EAM (force field) gives TaAg3 (space group Pm-3m) a volume of 17.1 Å³/atom.